MS2 predicts that 4H-carbon (remark: doubtful: it includes the strain energy of another functional's geometry) has a ΔE vs. the cubic diamond phase of 10.71 meV per atom.